Formula, Symmetry, System, Theory, Remark, Calculated energy band gap [eV]
FeIr4In3, P4/mmm, +1.2% biaxial strain in the (001) plane, GAM, doubtful: it relaxed to a cell whose proportions differ from the given one's by over 8%, 0.00
C10H10Br6IN2P, C2/m, at 2 GPa, HSE06+D3, -, 1.47
RuPd3Ir2Si3, Amm2, -, HSE06, -, 0.00
C12H36Cl12O6S6Tc3, P-1, at 3 GPa, r²SCAN, -, 1.77
Cs2MgCdAg2S4, C222, on the lattice of Cs2MgZnAg2S4, r²SCAN, -, 2.57
Zr2Te, P63/mmc, -, HSE06, -, 0.00
Sc5AgS8, F-43m, -, LAK, -, 1.91
SnSi5, R32, -, PBEsol, -, 0.24
UZn2Ge2, I4/mmm, -, HSE06, -, 0.00
InSb5Te9, P3m1, -, HSE06+D3(BJ), -, 0.26
HgSb2SeSCl2, Cm, -1% biaxial strain in the (100) plane, DD-RSH-CAM, "doubtful: the step to a band edge, which was taken from another method's bands, may not hold here", 1.76
Pd4InGa5, Cm, +6.75% shear strain between [010] and [100], vdW-DF, -, 0.00